Formula	Space group	System	Functional	Ionization energy [eV]	observed
N1 Nb1(001) surface	#109	outermost layer N, subsurface Nb, from the bulk band edges	DFT-HSE06	5.6	-
As2 Eu3 S8(10-11) surface	#167	outermost layer S, subsurface As, from the bulk band edges	DFT-HSE06	5.6	-
O3 Ru1 Sr1(100) surface	#8	outermost layer 2 O, subsurface Ru, from the bulk band edges	DFT-r2SCAN	4.9	-
cinnabar-type HgSe(11-20) surface	#154	outermost layer Hg, subsurface 2 Se and 2 Hg, from the bulk band edges	r2SCAN+rVV10	5.5	HgSe (F-43m): ionisation energy 5.8 eV (photoelectric threshold)
SrNiO3	P63mc	(11-20) surface, ending in O over SrNiO, from the bulk band edges	DFT-HSE06	7.3	-
Ba3 N8 O6 P6(11-21) surface	#147	outermost layer N, subsurface P, from the bulk band edges	DFT-HSE06	6.7	-
B1 Gd3 O3 S3(011) surface	#2	outermost layer S, subsurface O, from the bulk band edges	DFT-r2SCAN	5.7	-
ordered Cd0.25Zn0.75Se(001) surface	#38	outermost layer a half-occupied layer of CdZn, subsurface 2 Se, from the bulk band edges	r2SCAN+rVV10	5.5	-